{"formula": "Sc6Te2Se", "sg": "C2/m", "case": "(310) surface, ending in Te over Sc", "xc": "DFT-r2SCAN", "WF [eV]": 3.3}
{"formula": "Ag4Ca3Ge4 (001)", "sg": "Immm", "case": "terminated by CaGe2 over Ca", "xc": "DFT-r2SCAN", "WF [eV]": 3.9}